With rev-vdW-DF2, we obtain for SiHF3* → SiHF2* + F* on Rh(111) (remark: it probably has a faster way to split; DFT didn't follow the whole path) a breaking F-Si bond distance at the TS of 1.69 Å, a rigid-slab imaginary frequency at the first-order saddle point, given as a positive number of 132 cm^-1, a net Bader charge of the adsorbate at the transition state of -0.26 e and a zero-point energy contribution to the forward activation barrier of -0.04 eV.